DFT results

[DFT-LDA] tetragonal BiOBr, -4.5% equibiaxial strain in (001), other strain components zero: electron band mass = 0.38 mₑ
[BEEF-vdW] Pt5Cu2Al7 (Cmmm, no. 65): N(E) within ~0.4 eV of E_F = 0.244 states/eV per atom
[MACE-MPA-0+D3(BJ) (machine-learned potential)] Ba4Sr3MgGe4 (Pm), +0.75% biaxial strain in the (001) plane: strain energy per atom = 0.530 meV atom⁻¹, average in-plane stress (tensile positive) = 0.335 GPa
[DFT (PBEsol)] ordered Ga0.4Al0.6P (R3m, no. 160): calculated E_g = 1.43 eV
[r2SCAN meta-GGA] Sc5Rh4Cu (P4/mmm): N(E) within ~0.2 eV of E_F = 0.397 states/eV per atom
[r²SCAN+rVV10] HfTi3CN2 (P1, no. 1), under uniaxial strain of -2.4% in the [100] direction, other dimensions fixed: N(E) within ~0.4 eV of E_F = 0.322 states/eV per atom
[SevenNet-l3i5 (machine-learned potential)] AgAu4PdSn2 (Pm, no. 6), Pm-type order, 56% pairs of dissimilar atoms: cell volume per atom = 19.4 Å^3/atom
[DFT (PBEsol)] Ge2TiSiO8 (Pmmm): electron band mass = 0.77 mₑ
[MACE-MPA-0 (machine-learned potential)] Nb15Mn (Cmmm): formation energy = -0.01 eV per atom
[SCAN+rVV10] HfNbPtS6 (P3m1, no. 156), under uniaxial strain of +2% in the [11-20] direction, other dimensions fixed: N(E) within ~0.2 eV of E_F = 0.269 states/eV per atom
[N12] SrLaZn2Si2 (C2/c, no. 15) (remark: doubtful: it includes the strain energy of another functional's geometry): formation energy = -0.48 eV per atom
[HSEsol] C6H16ClIN2Zn (C2/c, no. 15), under 3 GPa: calculated E_g = 5.94 eV